{"formula": "K₂Na₅O₂Cl₃", "sg": "No. 139", "xc": "r²SCAN", "volume [A^3/atom]": 21}